DFT results

Q: What does PBE0-D3(BJ) give for the gas-phase reaction ScMe3 → ScMe2 + Me?
A: The Sc-C distance to the leaving ligand in the reactant is 2.185 Å, the total Wiberg-Mayer bond order to the leaving ligand is 0.78, the relaxed force constant of the bond that breaks is 157 N/m, the Bader charge on the leaving ligand in the reactant is -0.64 e and the electronic dissociation energy to unrelaxed fragments is 325 kJ/mol.